Computed values

crystal & symmetry & method & conduction-band density of states effective mass [m_e] & m*$_{DOS}$,h [m_e] & closest approach in energy of the next band to the lowest conduction band in the vicinity of the CBM [eV] & lightest principal electron mass [m_e] & effective electron mass m$_n$* in the direction of largest mass [m_e] & energy of the lowest opposite-spin conduction state above the conduction band minimum [eV] \\
\hline
SrGaAsO & P6$_3$mc & r2SCAN & 0.21 & 1.20 & 0.01 & 0.09 & 1.32 & 0.00 \\
antiperovskite Ca3BiN & Pm-3m & r2SCAN+rVV10 & 0.50 & 0.52 & 0.00 & 0.27 & 0.27 & 0.00 \\